{"compound": "amorphous In-Ga-Zn oxide (In:Ga:Zn = 5:1:6)", "system": "In atom (neighbours O at 2.10, 2.12, 2.20, 2.35, 2.37 and 2.39 Å; nearest metal Zn at 3.06 Å; 5.04 Å from the defect) at interstitial H (charge 0; as H on metal; nearest metals Zn at 1.7 Å, Zn at 1.8 Å, Ga at 2.9 Å, In at 3.0 Å and Zn at 3.1 Å)", "method": "LAK on r2SCAN geometries", "remark": "a learned potential made the glass; the structure isn't a minimum in HSE06; this form is never the stable one in HSE06", "local s spin magnetization inside the PAW sphere [electrons]": -0.002, "p-orbital spin population in the atom's PAW sphere [electrons]": -0.001, "nd↑ − nd↓ in the atom's PAW sphere [electrons]": 0.001}
{"compound": "amorphous indium-gallium oxide (3:1 In:Ga)", "system": "In atom (neighbours O at 2.03, 2.03, 2.10 and 2.13 Å; nearest metal Ga at 3.12 Å; 5.31 Å from the defect) at an O vacancy (charge +1; the missing O was bonded to 2 In and 1 Ga; nearest metals Ga at 2.0 Å, In at 2.3 Å, In at 2.4 Å, Ga at 2.9 Å and In at 3.5 Å)", "method": "r²SCAN", "remark": "a learned potential made the glass; it may ionize in a larger cell; this form is never the stable one in HSE06", "local s spin magnetization inside the PAW sphere [electrons]": 0.007, "p-orbital spin population in the atom's PAW sphere [electrons]": 0.001, "nd↑ − nd↓ in the atom's PAW sphere [electrons]": 0.001}
{"compound": "amorphous InGaZnO4 (a-InGaZnO4)", "system": "Ga atom (neighbours O at 1.83, 1.85 and 1.89 Å; nearest metal Ga at 3.10 Å; 2.04 Å from the defect) with the most spin in its sphere at an O vacancy (charge +1; the missing O was bonded to 1 In and 3 Ga; nearest metals Ga at 2.0 Å, Ga at 2.3 Å, Ga at 2.4 Å, In at 2.5 Å and Ga at 3.7 Å)", "method": "LAK on r2SCAN geometries", "remark": "a learned potential made the glass; it may ionize in a larger cell; this form is never the stable one in HSE06", "local s spin magnetization inside the PAW sphere [electrons]": 0.125, "p-orbital spin population in the atom's PAW sphere [electrons]": 0.101, "nd↑ − nd↓ in the atom's PAW sphere [electrons]": 0.002}
{"compound": "amorphous In-Ga-Zn oxide (In:Ga:Zn = 1:3:2)", "system": "O atom (neighbours Ga at 1.87 Å (which has 4 O), Ga at 1.95 Å (5 O), In at 2.25 Å (5 O); H at 2.21 Å; 2.21 Å from the defect) at interstitial H (charge 0; as H on metal; nearest metals Zn at 1.9 Å, In at 2.2 Å, Ga at 2.2 Å, Ga at 3.1 Å and Ga at 3.3 Å)", "method": "r²SCAN", "remark": "a learned potential made the glass; the structure isn't a minimum in HSE06; this form is never the stable one in HSE06", "local s spin magnetization inside the PAW sphere [electrons]": 0.005, "p-orbital spin population in the atom's PAW sphere [electrons]": 0.117}
{"compound": "amorphous Ga2O3 (a-Ga2O3)", "system": "O atom (neighbours Ga at 1.87 Å (which has 3 O), Ga at 1.88 Å (4 O), Ga at 1.89 Å (4 O); 3.4 Å from the defect) at an O vacancy holding one H (charge 0; as H on metal; the missing O was bonded to 3 Ga; nearest metals Ga at 1.7 Å, Ga at 1.9 Å, Ga at 2.5 Å, Ga at 3.3 Å and Ga at 3.3 Å)", "method": "r²SCAN", "remark": "a learned potential made the glass; this form is never the stable one in HSE06", "local s spin magnetization inside the PAW sphere [electrons]": 0.009, "p-orbital spin population in the atom's PAW sphere [electrons]": 0.052}
{"compound": "amorphous gallium-zinc oxide (2:1 Ga:Zn)", "system": "O atom (neighbours Zn at 1.93 Å (which has 4 O), Ga at 1.96 Å (4 O), Zn at 2.04 Å (4 O), Zn at 2.19 Å (5 O); 3.26 Å from the defect) at an O vacancy (charge +1; the missing O was bonded to 1 Ga and 2 Zn; nearest metals Zn at 1.5 Å, Ga at 2.0 Å, Zn at 2.8 Å, Ga at 3.0 Å and Zn at 3.1 Å)", "method": "HSE06 on r2SCAN geometries", "remark": "a learned potential made the glass; this form is never the stable one in HSE06", "local s spin magnetization inside the PAW sphere [electrons]": 0.004, "p-orbital spin population in the atom's PAW sphere [electrons]": 0.055}
{"compound": "a-InGaZnO (In:Ga:Zn = 1:2:1)", "system": "In atom (neighbours O at 2.10, 2.16, 2.21, 2.22, 2.25 and 2.34 Å; nearest metal Zn at 2.92 Å; 2.89 Å from the defect) at interstitial H (charge 0; as H on metal; nearest metals Zn at 1.7 Å, Ga at 2.5 Å, Ga at 2.8 Å, Ga at 2.9 Å and In at 2.9 Å)", "method": "r²SCAN", "remark": "a learned potential made the glass; this form is never the stable one in HSE06", "local s spin magnetization inside the PAW sphere [electrons]": -0.001, "p-orbital spin population in the atom's PAW sphere [electrons]": -0.002, "nd↑ − nd↓ in the atom's PAW sphere [electrons]": 0.000}
{"compound": "a-InGaZnO (In:Ga:Zn = 5:1:3)", "system": "Zn atom (neighbours O at 1.89, 1.90 and 1.91 Å; nearest metal In at 3.15 Å; 2.27 Å from the defect) at an O vacancy (charge +1; the missing O was bonded to 2 In, 1 Ga and 1 Zn; nearest metals In at 2.1 Å, Zn at 2.3 Å, In at 2.6 Å, In at 3.2 Å and Ga at 3.2 Å)", "method": "r²SCAN", "remark": "a learned potential made the glass; it may ionize in a larger cell; this form is never the stable one in HSE06", "local s spin magnetization inside the PAW sphere [electrons]": 0.005, "p-orbital spin population in the atom's PAW sphere [electrons]": 0.010, "nd↑ − nd↓ in the atom's PAW sphere [electrons]": 0.011}
{"compound": "amorphous In-Ga-Zn oxide (In:Ga:Zn = 2:3:1)", "system": "In atom (neighbours O at 2.11, 2.23, 2.23, 2.26, 2.29 and 2.33 Å; nearest metal Zn at 3.18 Å; 4.82 Å from the defect) at an O vacancy (charge +1; the missing O was bonded to 2 In and 2 Ga; nearest metals Ga at 1.9 Å, In at 2.0 Å, In at 2.6 Å, Ga at 2.7 Å and Zn at 3.0 Å)", "method": "HSE06 on r2SCAN geometries", "remark": "a learned potential made the glass; this form is never the stable one in HSE06", "local s spin magnetization inside the PAW sphere [electrons]": 0.001, "p-orbital spin population in the atom's PAW sphere [electrons]": 0.000, "nd↑ − nd↓ in the atom's PAW sphere [electrons]": 0.000}
{"compound": "a-InGaZnO (In:Ga:Zn = 1:3:6)", "system": "Zn atom (neighbours O at 1.95, 1.96 and 2.20 Å; nearest metal Zn at 2.72 Å; 1.81 Å from the defect) with the most spin in its sphere at an O vacancy (charge +1; the missing O was bonded to 1 Ga and 3 Zn; nearest metals Zn at 1.8 Å, Zn at 2.1 Å, Zn at 2.3 Å, Ga at 2.7 Å and Zn at 2.9 Å)", "method": "HSE06 on r2SCAN geometries", "remark": "a learned potential made the glass; this form is never the stable one in HSE06", "local s spin magnetization inside the PAW sphere [electrons]": 0.085, "p-orbital spin population in the atom's PAW sphere [electrons]": 0.067, "nd↑ − nd↓ in the atom's PAW sphere [electrons]": 0.004}
{"compound": "amorphous Ga-Zn oxide (Ga:Zn = 5:1)", "system": "Ga atom (neighbours O at 1.83, 1.83, 1.85 and 1.91 Å; nearest metal Ga at 2.96 Å; 3.72 Å from the defect) at an O vacancy (charge +1; the missing O was bonded to 2 Ga and 1 Zn; nearest metals Ga at 1.6 Å, Ga at 1.7 Å, Zn at 2.2 Å, Ga at 2.9 Å and Ga at 3.2 Å)", "method": "HSE06 on r2SCAN geometries", "remark": "a learned potential made the glass; this form is never the stable one in HSE06", "local s spin magnetization inside the PAW sphere [electrons]": 0.006, "p-orbital spin population in the atom's PAW sphere [electrons]": 0.004, "nd↑ − nd↓ in the atom's PAW sphere [electrons]": 0.001}
{"compound": "a-InGaZnO (In:Ga:Zn = 1:1:2)", "system": "O atom (neighbours Zn at 1.94 Å (which has 3 O), Zn at 1.99 Å (3 O), In at 2.25 Å (6 O), In at 2.26 Å (5 O); 2.8 Å from the defect) at an O vacancy (charge +1; the missing O was bonded to 1 In, 1 Ga and 2 Zn; nearest metals Zn at 1.7 Å, Zn at 2.0 Å, In at 2.3 Å, Ga at 2.9 Å and Ga at 3.7 Å)", "method": "r²SCAN", "remark": "a learned potential made the glass; this form is never the stable one in HSE06", "local s spin magnetization inside the PAW sphere [electrons]": 0.006, "p-orbital spin population in the atom's PAW sphere [electrons]": 0.054}